Task: estimate the r2SCAN on HSE06 geometries result for a C_N-Mg_Si pair in β-trisilicon tetranitride (charge 0, spin 1/2, on the N site with 3 Si at a mean 1.73 Å, about C1 symmetry, nucleus: N with 3 Si at 1.73 to 1.74 Å, 2.75 Å from the atom with the most spin).
Answer: e²Qq/h (¹⁴N) -2.05 MHz and spin density integrated over the atom's Voronoi cell 0.056 electrons

Q: What does r2SCAN+rVV10 give for antipolar orthorhombic (Pbca) Hf0.75Zr0.25O2 with Ba on 6.25% of the cation sites and compensating vacancies on 3.12% of the O sites (stress-free, one quasi-random Hf23Zr7Ba2O62 cell)?
A: The effective number of nearest neighbors of Ba is 7.1, the mean bond length of barium atoms is 2.627 Å, the effective number of nearest neighbors of Hf is 6.6, the mean bond length of hafnium atoms is 2.125 Å, the effective number of nearest neighbors of Zr is 6.4 and the mean bond length of zirconium atoms is 2.145 Å.

Task: estimate the DFT (r2SCAN) result for an In atom (bonded to 5 O; to 6 O without the defect; 3.63 Å from the defect) at an O vacancy holding one H (charge +1; as H on metal; the missing O was bonded to 1 In and 3 Zn; nearest metals Zn at 2.0 Å, In at 2.2 Å, Zn at 2.3 Å, In at 3.0 Å and Zn at 3.1 Å) in a-InZnO (In:Zn = 1:1) (remark: not checked against measurements; a learned potential made the glass; includes a lasting rearrangement of the glass; without the cell's charged background, about 0.2 eV higher per unit of positive charge; with the core hole its sign may differ).
Answer: initial-state ΔBE(In 1s) vs. the In mean in the defect-free film -0.23 eV and initial-state contribution to the In 1s binding energy shift, referenced to the same atom with no defect present 0.19 eV

Q: What does DFT (r2SCAN) give for Cl on O's site in amorphous Ga-Zn oxide (Ga:Zn = 1:1) (at an O site originally bonded to Ga at 1.92 Å, Ga at 1.96 Å, Zn at 2.00 Å, Zn at 2.21 Å) (remark: a learned potential made the glass; not checked against measurements; one site in one model)?
A: The Fermi level, counted upwards from the conduction band minimum, at which the ion takes two electrons and parts into a neutral O vacancy and a distant ion (charge +1) is 0.92 eV.

Q: What does LAK on r2SCAN geometries give for AlP (F-43m) with C on 1.56% of the P sites (3.8×10²⁰ cm⁻³) (periodic array of neutral dopants, at the undoped r2SCAN lattice, no spin-orbit coupling) (remark: not checked against measurements)?
A: The E_VBM − EF of the pure host at equal hole concentration with a homogeneous compensating background charge is 0.080 eV.

Task: estimate the LAK ΔSCF on r2SCAN geometries result for a Ga atom (with a share of the trapped electrons; neighbours O at 1.87, 1.92 and 1.93 Å; nearest metal Ga at 2.52 Å; 1.55 Å from the defect) at an O vacancy (charge 0; the missing O was bonded to 2 Ga and 1 Zn; nearest metals Ga at 1.5 Å, Ga at 1.6 Å, Zn at 2.4 Å, Zn at 3.1 Å and Ga at 3.2 Å) in a-GaZnO (Ga:Zn = 2:1) (remark: not checked against measurements; a learned potential made the glass).
Answer: ΔBE(Ga 2p) relative to the Ga mean in the defect-free film -0.52 eV

Task: estimate the HSE06 on r2SCAN geometries result for an O atom (bonded to 2 In and 2 Zn; 3.10 Å from the defect) at an O vacancy (charge 0; the missing O was bonded to 2 In and 2 Zn; nearest metals In at 1.7 Å, Zn at 2.1 Å, Zn at 2.4 Å, In at 2.6 Å and Zn at 3.2 Å) in a-InZnO (In:Zn = 1:2) (remark: such values missed their lab check; a learned potential made the glass; it may ionize in a larger cell).
Answer: nuclear quadrupole coupling constant C_Q of ¹⁷O 1.98 MHz

Task: estimate the DD-RSH-CAM result for vanadium (V, which isn't a vacancy) on Sc's site in cubic Sc2O3 (space group Ia-3) (on the 24d site with 6 O neighbours at a mean 2.12 Å) (remark: a charge may not be stable; less sure for a partly filled d or f shell; the host's gap may be too wide; this method missed its lab check).
Answer: ε(-1/-2) − Ev 7.06 eV and Ec − ε(-1/-2) 0.22 eV